Calculated properties

| compound | system | method | remark | result |
|---|---|---|---|---|
| CdTe (F-43m) at a substitutional N doping level of 2.3×10²⁰ cm⁻³ (Te-site dopant fraction x = 1.56%) | periodic array of neutral dopants, at the undoped r2SCAN+rVV10 lattice, no spin-orbit coupling | LAK on r2SCAN geometries | the same calculation in HSE06 missed its lab check | rise of the absorption edge 0.022 eV; optical effective mass of the holes 0.631 m_e; unscreened plasma energy 0.702 eV |
| InSb (F-43m) at a substitutional S doping level of 4.5×10²⁰ cm⁻³ (Sb-site dopant fraction x = 3.12%) | periodic array of neutral dopants, at the undoped r2SCAN+rVV10 lattice, no spin-orbit coupling | TASK on r2SCAN geometries | the same calculation in HSE06 missed its lab check; the sampled k-points may miss some valleys | rise of the absorption edge (undoped host with as many electrons in jellium) 1.076 eV; optical effective mass (undoped host with as many electrons in jellium) 0.191 m_e; unscreened plasma energy (undoped host with as many electrons in jellium) 1.80 eV |
| GaSb (F-43m) with Si on 6.25% of the Ga sites (1.1×10²¹ cm⁻³) | periodic array of neutral dopants, at the undoped r2SCAN+rVV10 lattice, no spin-orbit coupling | HSE06 on r2SCAN geometries | this method missed its lab check | rise of the absorption edge (undoped host with as many electrons in rigid bands) 0.681 eV; optical effective mass (undoped host with as many electrons in rigid bands) 0.203 m_e; unscreened plasma energy (undoped host with as many electrons in rigid bands) 2.73 eV |
| ZnO (P63mc) with Ta on 1.39% of the Zn sites (5.9×10²⁰ cm⁻³) | periodic array of neutral dopants, at the undoped r2SCAN lattice, site symmetry 3m, no spin-orbit coupling | LAK on r2SCAN geometries | the same calculation in HSE06 missed its lab check; another form is close in energy, and other methods may prefer it | rise of the absorption edge (undoped host with as many electrons in rigid bands) 0.923 eV; optical effective mass (undoped host with as many electrons in rigid bands) 0.398 m_e; unscreened plasma energy (undoped host with as many electrons in rigid bands) 1.43 eV |
| Zn2SnO4 (P4122) doped to 3.1×10²¹ cm⁻³ with Al on the Zn sublattice (12.5% of sites) | periodic array of neutral dopants, site beside 6 O, at the undoped r2SCAN lattice, no spin-orbit coupling | TASK on r2SCAN geometries | the same calculation in HSE06 missed its lab check | rise of the absorption edge (undoped host with as many electrons in rigid bands) 1.800 eV; optical effective mass (undoped host with as many electrons in rigid bands) 0.619 m_e; unscreened plasma energy (undoped host with as many electrons in rigid bands) 2.62 eV |
| ZnTe (F-43m) at a substitutional Na doping level of 2.8×10²⁰ cm⁻³ (Zn-site dopant fraction x = 1.56%) | periodic array of neutral dopants, at the undoped r2SCAN+rVV10 lattice, no spin-orbit coupling | TASK on r2SCAN geometries | the same calculation in HSE06 missed its lab check | rise of the absorption edge (undoped host with as many holes in rigid bands) 0.199 eV; optical effective mass (undoped host with as many holes in rigid bands) 0.507 m_e; unscreened plasma energy (undoped host with as many holes in rigid bands) 0.869 eV |
| In2O3 (Ia-3) doped with germanium to 4.8×10²⁰ cm⁻³ (1.56% of the indium sites) | periodic array of neutral dopants, site beside 6 O, at the undoped r2SCAN lattice, site symmetry -3, no spin-orbit coupling | TASK on r2SCAN geometries | the same calculation in HSE06 missed its lab check; another form is close in energy, and other methods may prefer it | rise of the absorption edge (undoped host with as many electrons in rigid bands) 0.768 eV; optical effective mass (undoped host with as many electrons in rigid bands) 0.345 m_e; unscreened plasma energy (undoped host with as many electrons in rigid bands) 1.38 eV |
| GaAlAs2 (P-4m2) with Be on 12.5% of the Ga sites (1.4×10²¹ cm⁻³) | ordered alloy, periodic array of neutral dopants, at the undoped r2SCAN lattice, no spin-orbit coupling | LAK on r2SCAN geometries | the same calculation in HSE06 missed its lab check | rise of the absorption edge 0.362 eV; optical effective mass of the holes 0.532 m_e; unscreened plasma energy 1.88 eV |
| chlorine-doped cubic ZnS (space group F-43m), 3.12% S-site substitution, 8.0×10²⁰ cm⁻³ | periodic array of neutral dopants, at the undoped r2SCAN lattice, no spin-orbit coupling | r2SCAN | the same calculation in HSE06 missed its lab check | rise of the absorption edge (undoped host with as many electrons in rigid bands) 1.116 eV; optical effective mass (undoped host with as many electrons in rigid bands) 0.455 m_e; unscreened plasma energy (undoped host with as many electrons in rigid bands) 1.56 eV |